Calculated properties

formula & symmetry & functional & formation energy [eV/atom] \\
\hline
Ba$_2$GaPbN & P2$_1$/m, No. 11 & r2SCAN+rVV10 & -0.8 \\